First-principles data

With HSE06 (partly with r²SCAN force constants) + T-matrix and Boltzmann transport, we obtain for a Sc-for-Ga substitution (ScGa) in beta-Ga2O3 (octahedral Ga site, neutral, 1e20 defects/cm³) (remark: the same calculation in r2SCAN missed its lab check) an avg. phonon-defect scattering rate (ΔIFC only, f = 1.5 THz) of 0.25 ns⁻¹, an avg. phonon-defect scattering rate (ΔIFC only, f = 2 THz) of 0.97 ns⁻¹, an avg. phonon-defect scattering rate (ΔIFC only, f = 3 THz) of 4.8 ns⁻¹, an avg. phonon-defect scattering rate (ΔIFC only, f = 4 THz) of 19 ns⁻¹ and an avg. phonon-defect scattering rate (ΔIFC only, f = 6 THz) of 11 ns⁻¹.
With HSE06 (partly with r²SCAN force constants) + T-matrix and Boltzmann transport, we obtain for Sb on Zn's site in ZnInGaO4 in R3m (ordered model, charge +1, no free-carrier scattering, 1e20 defects/cm³) (remark: the same calculation in r2SCAN missed its lab check on dopants that give free carriers; the defect's scattering is probably a little low; the real, disordered material conducts heat much less well) an avg. phonon-defect scattering rate (ΔIFC only, f = 0.5 THz) of 0.61 ns⁻¹, an avg. phonon-defect scattering rate (ΔIFC only, f = 1 THz) of 16 ns⁻¹, an avg. phonon-defect scattering rate (ΔIFC only, f = 1.5 THz) of 220 ns⁻¹, an avg. phonon-defect scattering rate (ΔIFC only, f = 2 THz) of 220 ns⁻¹, an avg. phonon-defect scattering rate (ΔIFC only, f = 3 THz) of 62 ns⁻¹ and an avg. phonon-defect scattering rate (ΔIFC only, f = 4 THz) of 57 ns⁻¹.
Calculations on P on Ga's site in zinc-blende GaAs in F-43m (neutral, 1e20 defects/cm³) with PBEsol (partly with r²SCAN force constants) + T-matrix and Boltzmann transport (remark: the same calculation in r2SCAN missed its lab check; from a small supercell, whose images affect the defect strongly; the force constants are rough) yield an avg. phonon-defect scattering rate (ΔIFC only, f = 0.5 THz) of 0.70 ns⁻¹, an avg. phonon-defect scattering rate (ΔIFC only, f = 1 THz) of 25 ns⁻¹, an avg. phonon-defect scattering rate (ΔIFC only, f = 1.5 THz) of 220 ns⁻¹, an avg. phonon-defect scattering rate (ΔIFC only, f = 2 THz) of 68 ns⁻¹, an avg. phonon-defect scattering rate (ΔIFC only, f = 3 THz) of 38 ns⁻¹ and an avg. phonon-defect scattering rate (ΔIFC only, f = 4 THz) of 38 ns⁻¹.
With r²SCAN + T-matrix and Boltzmann transport, we obtain for Ge on Sb's site in AlSb in F-43m (charge -1, no free-carrier scattering, 1e20 defects/cm³) (remark: this method missed its lab check on dopants that give free carriers; the defect's scattering is probably a little low) an avg. phonon-defect scattering rate (ΔIFC only, f = 0.5 THz) of 0.0012 ns⁻¹, an avg. phonon-defect scattering rate (ΔIFC only, f = 1 THz) of 0.031 ns⁻¹, an avg. phonon-defect scattering rate (ΔIFC only, f = 1.5 THz) of 0.55 ns⁻¹, an avg. phonon-defect scattering rate (ΔIFC only, f = 2 THz) of 3.2 ns⁻¹ and an avg. phonon-defect scattering rate (ΔIFC only, f = 3 THz) of 3.2 ns⁻¹.
Calculations on Cl on O's site in alpha-Al2O3 in R-3c (charge +1, no free-carrier scattering, 1e20 defects/cm³) with PBEsol (partly with r²SCAN force constants) + T-matrix and Boltzmann transport (remark: the same calculation in r2SCAN missed its lab check on dopants that give free carriers; the defect's scattering is probably a little low) yield an avg. phonon-defect scattering rate (ΔIFC only, f = 2 THz) of 0.27 ns⁻¹, an avg. phonon-defect scattering rate (ΔIFC only, f = 3 THz) of 1.4 ns⁻¹, an avg. phonon-defect scattering rate (ΔIFC only, f = 4 THz) of 5.1 ns⁻¹, an avg. phonon-defect scattering rate (ΔIFC only, f = 6 THz) of 66 ns⁻¹, an avg. phonon-defect scattering rate (ΔIFC only, f = 8 THz) of 120 ns⁻¹ and an avg. phonon-defect scattering rate (ΔIFC only, f = 12 THz) of 140 ns⁻¹.
With r²SCAN + T-matrix and Boltzmann transport, we obtain for a Ti-for-Ga substitution (TiGa) in wurtzite GaN (charge +1, no free-carrier scattering, 1e20 defects/cm³) (remark: this method missed its lab check on dopants that give free carriers; the defect's scattering is probably a little low) an avg. phonon-defect scattering rate (ΔIFC only, f = 1 THz) of 0.023 ns⁻¹, an avg. phonon-defect scattering rate (ΔIFC only, f = 1.5 THz) of 0.12 ns⁻¹, an avg. phonon-defect scattering rate (ΔIFC only, f = 2 THz) of 0.35 ns⁻¹, an avg. phonon-defect scattering rate (ΔIFC only, f = 3 THz) of 1.5 ns⁻¹, an avg. phonon-defect scattering rate (ΔIFC only, f = 4 THz) of 4.1 ns⁻¹ and an avg. phonon-defect scattering rate (ΔIFC only, f = 6 THz) of 13 ns⁻¹.
Calculations on a Sb-for-Zn substitution (SbZn) in wurtzite ZnO in #186 (charge +1, no free-carrier scattering, 1e20 defects/cm³) with r²SCAN + T-matrix and Boltzmann transport (remark: this method missed its lab check on dopants that give free carriers; the defect's scattering is probably a little low; the longest shear waves are probably too slow) yield an avg. phonon-defect scattering rate (ΔIFC only, f = 0.5 THz) of 0.59 ns⁻¹ and an avg. phonon-defect scattering rate (ΔIFC only, f = 1 THz) of 11 ns⁻¹.
Calculations on a substitutional Te impurity (TeGe) in diamond-cubic Ge in #227 (charge +2, no free-carrier scattering, 1e20 defects/cm³) with HSE06 (partly with r²SCAN force constants) + T-matrix and Boltzmann transport (remark: the same calculation in r2SCAN missed its lab check on dopants that give free carriers; from a small supercell, whose images affect the defect strongly) yield an avg. phonon-defect scattering rate (ΔIFC only, f = 0.5 THz) of 0.010 ns⁻¹, an avg. phonon-defect scattering rate (ΔIFC only, f = 1 THz) of 0.19 ns⁻¹, an avg. phonon-defect scattering rate (ΔIFC only, f = 1.5 THz) of 1.4 ns⁻¹, an avg. phonon-defect scattering rate (ΔIFC only, f = 2 THz) of 15 ns⁻¹, an avg. phonon-defect scattering rate (ΔIFC only, f = 3 THz) of 14 ns⁻¹ and an avg. phonon-defect scattering rate (ΔIFC only, f = 4 THz) of 6.0 ns⁻¹.